DFT results

At the PBEsol level, 4H-BaRuO3 (P63/mmc) ((0001) plane strained biaxially by +1.5%) shows an energy relative to the unstrained cell of 4.304 meV/atom and a mean in-plane stress, positive in tension of 3.563 GPa.
According to PBE, ordered ZnIn0.5Al1.5O4 (Cm) (uniaxially strained by +1% along [100]) has an energy relative to the unstrained cell of 0.743 meV/atom and a uniaxial stress, positive in tension of 2.406 GPa.
At the vdW-DF level, a sheet of GeBiSbS4 (+4% uniaxial strain in its plane, at right angles to a shortest lattice vector, other dimensions held) shows an energy relative to the unstrained cell of 7.711 meV/atom and a uniaxial stress, positive in tension of 3.023 N/m.
According to PBE, ordered CuIn0.5Ga0.5Se2 (I-4) ((110) plane strained biaxially by +0.75%) has an energy relative to the unstrained cell of 0.781 meV/atom and a mean in-plane stress, positive in tension of 0.772 GPa.
According to PET-OMat-S (machine-learned potential), FePtNi4 (P3m1) ((0001) plane strained biaxially by -1%) has an energy relative to the unstrained cell of 3.031 meV/atom and a mean in-plane stress, positive in tension of -4.138 GPa.
According to PBE, Ga2CS (P3m1) (+3% (0001) biaxial strain, out-of-plane dimension fixed) has an energy relative to the unstrained cell of 21.85 meV/atom and a mean in-plane stress, positive in tension of 6.696 GPa.
According to PET-OMAD-S (machine-learned potential), W3Mo4 (R3m) (+1.5% axial strain along [0001] at fixed cross-section) has an energy relative to the unstrained cell of 4.363 meV/atom and a uniaxial stress, positive in tension of 5.776 GPa.
At the MACE-MPA-0 (machine-learned potential) level, ordered Ba0.5Sr0.5Sb2O6 (P2/m) (uniaxially strained by +0.75% along [100]) shows an energy relative to the unstrained cell of 0.427 meV/atom and a uniaxial stress, positive in tension of 1.168 GPa.
At the MACE-MPA-0+D3(BJ) (machine-learned potential) level, BiTeCl (P63mc) (+0.75% uniaxial strain along [0001]) shows an energy relative to the unstrained cell of 0.134 meV/atom and a uniaxial stress, positive in tension of 0.171 GPa.
According to PBE+D3(BJ), ordered InTe0.25Se0.375S0.375 (Pm) ((001) plane strained biaxially by +1%) has an energy relative to the unstrained cell of 1.046 meV/atom and a mean in-plane stress, positive in tension of 0.725 GPa.
At the PBE+D3(BJ) level, TiZr2TaSe8 (C2/m) (+1.5% (100) biaxial strain, out-of-plane dimension fixed) shows an energy relative to the unstrained cell of 3.837 meV/atom and a mean in-plane stress, positive in tension of 1.876 GPa.
According to PET-MAD-S 1.6 (machine-learned potential), HfCd2 (P63/mmc) ((0001) plane strained biaxially by -2%) has an energy relative to the unstrained cell of 12.05 meV/atom and a mean in-plane stress, positive in tension of -4.867 GPa.
According to PBEsol, Ru4RhCo3 (Pmm2) (+2% (001) biaxial strain, out-of-plane dimension fixed) (remark: doubtful) has an energy relative to the unstrained cell of 19.55 meV/atom.
At the PET-MAD-S 1.6 (machine-learned potential) level, Ba3Si6N2O12 (P-3) (uniaxially strained by +2% along [1-100]) shows an energy relative to the unstrained cell of 2.171 meV/atom and a uniaxial stress, positive in tension of 2.519 GPa.
At the LDA level, wurtzite-derived MgGeN2 ((100) plane strained biaxially by +3%) shows an energy relative to the unstrained cell of 18.88 meV/atom and a mean in-plane stress, positive in tension of 8.659 GPa.
At the PET-OMat-S (machine-learned potential) level, MnFeNi (I4mm) (uniaxially strained by +2.25% along [001]) (remark: not the ground state) shows an energy relative to the unstrained cell of 2.755 meV/atom and a uniaxial stress, positive in tension of 3.817 GPa.
At the PBEsol level, ordered Hf0.5Zr0.5O2 (P21) ((001) plane strained biaxially by -1.2%) shows an energy relative to the unstrained cell of 4.338 meV/atom and a mean in-plane stress, positive in tension of -4.931 GPa.
At the MACE-MPA-0 (machine-learned potential) level, ZrHf2NbN4 (Cmmm) (+2.4% uniaxial strain along [010]) shows an energy relative to the unstrained cell of 8.362 meV/atom and a uniaxial stress, positive in tension of 9.271 GPa.
At the SevenNet-l3i5 (machine-learned potential) level, CsRbO (F-43m) (-0.5% biaxial strain in the (001) plane) shows an energy relative to the unstrained cell of 0.271 meV/atom and a mean in-plane stress, positive in tension of -0.299 GPa.
According to PBEsol, ordered Hf0.25Zr0.75Se2 (C2/m) (uniaxially strained by +2.4% along [100]) has an energy relative to the unstrained cell of 2.513 meV/atom and a uniaxial stress, positive in tension of 1.372 GPa.
According to PET-OMat-S (machine-learned potential), ordered In0.5Ga0.5P0.5As0.5 (Pm) ((100) plane strained biaxially by -1.5%) has an energy relative to the unstrained cell of 4.797 meV/atom and a mean in-plane stress, positive in tension of -2.077 GPa.
According to MACE-MPA-0 (machine-learned potential), Sn3S2Se (P-3m1) (under +1.8% shear between [0001] and [1-100]) has an energy relative to the unstrained cell of 0.882 meV/atom and a shear stress of 0.606 GPa.
According to SevenNet-l3i5 (machine-learned potential), Ca2AlTaO6 (I4/m) (uniaxially strained by -1% along [100]) has an energy relative to the unstrained cell of 0.793 meV/atom and a uniaxial stress, positive in tension of -2.225 GPa.
According to LDA, ordered CuIn0.5Al0.5Se2 (P-3m1) (uniaxially strained by +1.5% along [11-20]) has an energy relative to the unstrained cell of 0.843 meV/atom and a uniaxial stress, positive in tension of 0.777 GPa.
At the PBEsol level, corundum-type Ti2O3 (+1% (10-10) biaxial strain, out-of-plane dimension fixed) shows an energy relative to the unstrained cell of 3.175 meV/atom and a mean in-plane stress, positive in tension of 4.993 GPa.
According to LDA, K2SiF6 (Fm-3m) (+1% (111) biaxial strain, out-of-plane dimension fixed) has an energy relative to the unstrained cell of -0.058 meV/atom and a mean in-plane stress, positive in tension of 0.708 GPa.
At the PBEsol+D3(BJ) level, ordered Mg0.5Zn0.5Se (P3m1) ((0001) plane strained biaxially by +0.8%) shows an energy relative to the unstrained cell of 0.884 meV/atom and a mean in-plane stress, positive in tension of 0.721 GPa.
At the PBE level, ordered In0.4Al0.6P0.4As0.6 (Cm) (uniaxially strained by +1.6% along [001]) shows an energy relative to the unstrained cell of 2.184 meV/atom and a uniaxial stress, positive in tension of 1.794 GPa.
According to PET-OMat-S (machine-learned potential), HfTi2 (C2/m) (-2.4% uniaxial strain along [001]) has an energy relative to the unstrained cell of 4.255 meV/atom and a uniaxial stress, positive in tension of -2.787 GPa.
At the SevenNet-l3i5 (machine-learned potential) level, HfTi2V2N5 (R3m) (+1.6% (0001) biaxial strain, out-of-plane dimension fixed) shows an energy relative to the unstrained cell of 10.77 meV/atom and a mean in-plane stress, positive in tension of 10.49 GPa.
At the r²SCAN level, BaCdSb2 (I4/mmm) ((001) plane strained biaxially by -3%) shows an energy relative to the unstrained cell of 17.90 meV/atom and a mean in-plane stress, positive in tension of -3.017 GPa.
At the PBEsol level, monoclinic AlNbO4 (C2/m) (-1% uniaxial strain along [001]) shows an energy relative to the unstrained cell of 0.985 meV/atom and a uniaxial stress, positive in tension of -2.584 GPa.